First-principles data

| Compound | Space group | System | Theory | Remark | Result |
|---|---|---|---|---|---|
| LaCuO2 | P3m1 | - | DFT-PBE | - | lattice constant a 4.082 Å; lattice constant c 4.712 Å; density 5.724 g/cm³; mean distance to the nearest neighbour 2.250 Å |
| Bi2FeO6Ru | #25 | biaxially strained by +1% in the (100) plane | rev-vdW-DF2 | doubtful | lattice constant a 3.771 Å; lattice constant b 7.656 Å; lattice constant c 4.677 Å; density 8.250 g/cm³; mean distance to the nearest neighbour 1.999 Å; shortest distance from O to its first shell of neighbours 1.845 Å |